Within RPBE against the same structure, TiGeSb in Pnma (compare: structure) is found to have an energy in RPBE above the lower structure in its try's report of 37 meV per atom.